First-principles data

β-Si3N4(0001) surface with 6.0 NH2 and 6.0 NH groups per nm², F atom (bonded to B; one of 3 alike) of intact adsorbed BF3, at a coverage of 0.67/nm² | PBEsol ΔSCF on r2SCAN+rVV10 geometries (remark: its lab check passed, but had no case like this) | F 1s binding energy (referenced to the vacuum level of the adsorbate-free surface, calibrated to one measured line) 689.74 eV
aqueous reaction H3PO4 + [Ga(OH)3(NH2)]⁻ → NH3 + [P(O)(OH)2(OGa(OH)3)]⁻, 1 M undissociated species in pure water, implicit solvent only | ωB97M-V/C-PCM//B3LYP-D4 (remark: checked against only a few measurements) | change in Gibbs energy on reaction at 25 °C -117.5 kJ/mol
dimerized Si(100)-(2×1) with one terminal Si-H bond per dimer atom, etch step (*Si)2(*SiH)SiCl + H2O(g) → (*Si)2SiCl(OH) + *SiH2 (H2O breaking the Si-Si dimer bond), 1.18 nm² slab model | RPBE//r2SCAN+rVV10 (remark: not checked against measurements) | reactant adsorption energy (negative if bound) 0.07 eV | energy change on forming the product from the separated reactants -0.13 eV
α-quartz SiO2 in P3221, trigonal, Y incorporated on the Si sublattice, spin magnetic moments of 2 and 1 μB in charge states +1 and 0, respectively | r²SCAN (remark: it has rearranged away from the named sites; the same atoms are lower as another defect; such values missed their lab check) | effective phonon energy ħΩ in charge state +1, along the +1/0 configuration coordinate 14 meV | structural relaxation energy of the q = 0 state from the atomic positions of the q = +1 state 1.22 eV | dimensionless Huang–Rhys coupling constant S for the defect relaxing in charge state 0 from its charge +1 geometry 58 | effective phonon energy ħΩ in charge state 0, along the +1/0 configuration coordinate 16 meV | FWHM at 0 K of the luminescence from electron capture by a centre of charge +1 0.54 eV
fluorinated bixbyite In2O3(111) surface with 3.4 bridging F/nm², etch step HF(g) → F (on 1 In) + H (on 1 O) (HF splitting its H-F bond, starting over In and O), 1.78 nm² slab model | r2SCAN+rVV10 (remark: not checked against measurements) | reactant adsorption energy (negative if bound) -1.12 eV | energy change on forming the product from the separated reactants -1.17 eV
Ni in Fm-3m, cubic, sheared along [1-10] on (110), cell otherwise free to relax | RPBE | τ_true at shear strain γ = 1.4% 0.80 GPa | τ_true at shear strain γ = 3.5% 1.97 GPa | τ_true at shear strain γ = 7% 3.71 GPa | τ_true at shear strain γ = 10.5% 5.10 GPa | τ_true at shear strain γ = 14% 6.01 GPa | τ_true at shear strain γ = 17.5% 6.29 GPa
InAs (F-43m) with Cd on 1.56% of the In sites (2.8×10²⁰ cm⁻³), periodic array of neutral dopants, at the undoped r2SCAN+rVV10 lattice, no spin-orbit coupling | TASK on r2SCAN geometries (remark: not checked against measurements) | host-core-aligned shift of the valence band maximum (VBM) with doping 0.048 eV | Bloch spectral weight of the VB edge 96 % | Cd character of the VBM 1.5 % | ΔE_CBM (doped minus undoped, host cores aligned) 0.037 eV | Bloch spectral weight of the CB edge 99 % | percentage contribution of cadmium to the conduction band minimum (CBM) 0.6 %
WF6 adsorbed on the Si-terminated (112) surface of tetragonal WSi2 | detailed balance with unit sticking on optB88-vdW//rev-vdW-DF2 (remark: the same calculation in rev-vdW-DF2 missed its lab check on binding energies) | log10 of the rate constant for desorption in s⁻¹ at 200 °C 3.7 | log10 of the rate constant for desorption in s⁻¹ at 300 °C 5.7 | log10 of the rate constant for desorption in s⁻¹ at 400 °C 7.0
bare molybdenum(110), reaction GaCl3 → GaCl2* + Cl* at a full inhibitor layer of aniline (bound by aniline → C6H6N* + ½ H2; 2.6 per nm²), slab cell with a surface area of 1.54 nm² | rev-vdW-DF2//r2SCAN+rVV10 (remark: not checked against measurements; from a constrained structure, not a true saddle; the inhibitors move aside, over an unknown barrier) | transition-state energy relative to the separated reactants -0.76 eV | ΔE‡ (from the adsorbed state) 0.58 eV
clean GaN(10-10) surface, O atom (in ClMoO2; bonded to Mo, and to Ga of the surface) of the adsorbed product of the step MoO2Cl2 → MoO2Cl* + Cl*, at a coverage of 1.01/nm² | r2SCAN ΔSCF on r2SCAN+rVV10 geometries (remark: not checked against measurements; the product may have lower forms; less sure, as electrons probably drifted into a level that the hole pulls down) | ΔBE(O 1s) vs. O bonded to Mo in MoO2Cl2(g) -2.74 eV | O 1s BE shift due to final-state effects, referenced to O bound to Mo in MoO2Cl2 vapor -1.99 eV
planar-constrained hexagonal h-Al0.67Sc0.33N with 8.33% of the cations replaced by Ga, epitaxially strained to the (0001) plane of the wurtzite phase at 0% biaxial strain, single Al28Sc16Ga4N48 SQS | PBEsol (remark: not checked against measurements) | a 3.271 Å | unit-cell edge c 4.502 Å
amorphous In-Ga-Zn-O (In:Ga:Zn = 1:3:2), Ga atom (bonded to 4 O; 2.64 Å from the defect) at an O vacancy (charge +2; the missing O was bonded to 1 In and 3 Ga; nearest metals Ga at 2.2 Å, In at 2.3 Å, Ga at 2.5 Å, Ga at 2.6 Å and Ga at 3.0 Å) | r²SCAN (remark: not checked against measurements; a learned potential made the glass; without the cell's charged background, about 0.2 eV higher per unit of positive charge; with the core hole its sign may differ) | ΔE_B(Ga 1s, initial state) with respect to the pristine-film Ga average 0.23 eV | Ga 1s binding energy shift in the initial-state approximation, relative to the same atom without the defect 0.29 eV
Si2N2O in Cmc21, orthorhombic, vacancy on the Si sublattice, spin-polarized, total moment 0 μB at charge state 0 and 1 μB at charge state -1, not the lowest-energy structure but a metastable one at charge state -1 | HISS (remark: one charge is never the lowest (negative U); such values missed their lab check) | vertical photoluminescence energy for electron capture at charge 0 2.60 eV | vertical photoionization energy for electron emission from charge state -1 5.11 eV | vertical emission energy for radiative capture of a hole by the defect in charge state -1 2.32 eV | E_opt (vertical), hole photoionization to the valence band from charge 0 4.83 eV
CH3C(O)O adsorbed on Co(0001) | RPBE//rev-vdW-DF2 (remark: the same calculation in rev-vdW-DF2 missed its lab check) | energy of formation from CH4(g), H2O(g) and H2(g) 2.39 eV
amorphous-phase Hf2Si2O5N2, reaction Hf-O + H2O → Hf-OH + H-O of one molecule with one Hf-O bond, site selected for a low-lying product state, Hf–O distance 1.96 Å, first shell of 6 O for the attacked Hf and 2 Hf for the leaving O, Hf–O–Hf = 147° | r2SCAN on r2SCAN+rVV10 geometries (remark: the same calculation in r2SCAN+rVV10 missed its lab check on reaction energies; a learned potential made the glass; other bonds change too; the search is unsure in glasses with a metal; the attacked bond doesn't fully break) | ΔE_rxn (vs. free molecule + empty glass, negative = favourable) -2.14 eV
B-doped wurtzite Al0.67Sc0.33N with B on 8.33% of cation sites, (0001)-oriented film at -2% biaxial strain, single Al28Sc16B4N48 special quasirandom structure | r²SCAN (remark: not checked against measurements) | longitudinal acoustic velocity along c (open circuit) 8.64 km s⁻¹
reaction Ru(CH2CHCH2)2(cod)* + H* → Ru(CH2CHCH2)(cod)* + CH3CHCH2* on Ru(0001), cod: 1,5-cyclooctadiene | RPBE//rev-vdW-DF2 | activation energy E_a (reference: reactants adsorbed separately) 1.13 eV
gaseous Sn(SiMe3)Cl3 | PBE0-D3(BJ) | molecular dipole moment 6.23 D | E(HOMO) -7.99 eV | computed E_LUMO − E_HOMO 6.37 eV | zero-point energy (ZPE) 302.2 kJ/mol | S⦵(298 K) 513 J/(mol K) | wavenumber of the strongest IR-active mode in the harmonic approximation 859 1/cm
wurtzite AlN with Ga on 4.17% of the cation sites and Lu on 4.17% of the cation sites, stress-free, one quasi-random Al44Ga2Lu2N48 cell | r2SCAN+rVV10 | mean in-plane Born effective charge of Al (plane normal to c) 2.55 e | average Born effective charge of Al along the c axis 2.70 e | mean in-plane Born effective charge of Ga (plane normal to c) 2.56 e | average Born effective charge of Ga along the c axis 2.64 e | mean in-plane Born effective charge of Lu (plane normal to c) 2.78 e | average Born effective charge of Lu along the c axis 3.06 e
lanthanum and tantalum co-doped tetragonal-phase HfO2 (P42/nmc), at 6.25% and 6.25% of cation sites, respectively, unstressed, disorder represented by a single Hf28La2Ta2O64 quasirandom cell | HSE06 on r2SCAN+rVV10 geometries (remark: the same calculation in r2SCAN+rVV10 missed its lab check; the tetragonal cell is distorted, and is tetragonal only on average) | energy above the polar orthorhombic phase (Pca2_1) 38.3 meV per formula unit
AlN in P63mc, hexagonal, ordered alloy formed by replacing 1 out of every 4 Al atoms with B, WZ structure, P3m1 Al3BN4 cell, charge state q = 0, B substituted on whole (0001) planes, tension ∥ [0001], other σ_ij = 0 | r²SCAN | transverse strain ε_[2-1-10] under an applied tensile strain of 15% -1.4 % | transverse strain ε_[2-1-10] under an applied tensile strain of 17.5% -1.3 % | transverse strain ε_[2-1-10] under an applied tensile strain of 20% -1.2 %
gas-phase reaction CH3CH2OH + cyclo[CH2SiH2CH2SiH2] → CH3CH2OSiH2CH2SiH2CH3, second reactant: a molecular model of a carbosilane ring of two Si; surface modeled: a low-k organosilicate | PW6B95-D3(BJ)//ωB97X-D3(BJ) (remark: not checked against measurements) | H(products) − H(reactants) at 298 K -173.2 kJ/mol
near-surface S out-diffusion in Rh(111), absorbed S (up to 2.15 Å deep) to adsorbed, each in its lowest-energy site, 1.8 atoms/nm² | BEEF-vdW on rescaled rev-vdW-DF2 geometries (remark: not checked against measurements; a host atom moved far off its site; the saddle leads to a state with a displaced host atom) | energy barrier for the entire pathway, neglecting zero-point vibrational energy 0.19 eV
decomposition of surface-bound CH2CHCH2 to surface-bound CH2CHCH and hydrogen adatom on Ir(211) | optB88-vdW//rev-vdW-DF2 (remark: not checked against measurements) | Δ_rE for separately adsorbed species -0.02 eV
clean amorphous InGaZnO4 surface, surface Ga atom (bonded to 4 O, and to I of the adsorbate; 1.8 Å below the adsorbate-free surface's top heavy atom) beside intact adsorbed SiH2I2, at a coverage of 0.86/nm² | r2SCAN on r2SCAN+rVV10 geometries (remark: one small patch, and a learned potential made the glass; at best metastable, as a reacted form is lower) | ground-state q_Bader(Ga) 1.80 e | Bader charge on Ga in the core-hole state, including the charge of the hole 2.11 e
surface dissociation step RhH(CO)2* + * → Rh(CO)2* + H* on Al/Rh-terminated RhAl(110) | RPBE//rev-vdW-DF2 | forward activation barrier from the adsorbed reactant 0.18 eV
isolated neutral Ti–Sr atom pair, lowest unrestricted SCF solution located | scalar-relativistic r2SCAN | expectation value of S² at a separation of 0.25 Å 0.05 | expectation value of S² at a separation of 0.3 Å 6.00 | expectation value of S² at a separation of 0.35 Å 2.01 | expectation value of S² at a separation of 0.4 Å 2.05 | expectation value of S² at a separation of 0.45 Å 2.05 | expectation value of S² at a separation of 0.5 Å 2.05
SiFCH3* -> SiCH3* + F* on PtSi(011) with Si termination, in the b < a < c setting | RPBE//rev-vdW-DF2 (remark: not checked against measurements) | Δ_rE for separately adsorbed species -0.28 eV
[In(C2H3N)(H2O)5]³⁺(aq), octahedral, singlet, ligand bound by 1 N; ligand, in any protonation state: acetonitrile | B3LYP-D4/C-PCM with no outer waters | bond length between In and the ligand N atom 2.186 Å | shortest In–O_w bond distance 2.196 Å | largest In–O_w bond distance 2.208 Å
2H-MoSe2, Ru interstitial defect | HSE06 | Ru–Se nearest-neighbour bond length for charge +2 2.50 Å | Ru–Se nearest-neighbour bond length for charge +1 2.36 Å | Ru–Se nearest-neighbour bond length for charge 0 2.33 Å | Ru–Se nearest-neighbour bond length for charge -1 2.31 Å | Ru–Se nearest-neighbour bond length for charge -2 2.30 Å
bare Cu(111), reaction RuCp2 → C10H9Ru* + H* (by C-H scission; RuCp2 = bis(cyclopentadienyl)ruthenium) at a full inhibitor layer of ethanol (bound by EtOH → C2H5O* + ½ H2; 4.7 per nm²), 1.48 nm² cell, gas at 10 Pa | transition-state theory on optB88-vdW//r2SCAN+rVV10 (remark: not checked against measurements; an unconfirmed saddle; assumes that the H is carried off; the inhibitors move aside, over an unknown barrier; with estimated vibrations) | log10 of the net turnover frequency in s⁻¹ at 150 °C, neglecting competing reactions -12.5 | log10 of the net turnover frequency in s⁻¹ at 250 °C, neglecting competing reactions -10.1 | log10 of the net turnover frequency in s⁻¹ at 350 °C, neglecting competing reactions -8.4
wurtzite InN in P63mc, Zn on In's site | DD-RSH-CAM (remark: this method missed its lab check) | maximum stable charge state 0.00 e | lowest charge state that is stable -1 e